We ran rVV10 on hexagonal Se₂Te₄V₃ (P-6m2, No. 187) and found that its largest spin moment on one atom is 1.125 μB.